Crystal	Symmetry	System	Theory	Remark	²⁷Al C_Q [MHz]
wurtzite AlN	P63mc	O on N's site next to a vacancy of Al, charge 0, spin 1, about Cs symmetry, nucleus: Al with 4 N at 1.87 to 1.89 Å, 1.87 Å from the atom with the most spin, mean of 2 alike, the lower in isotropic coupling's size of 2 such	DD-PBE0 on HSE06 geometries	the sign means little, as η is near 1	2.64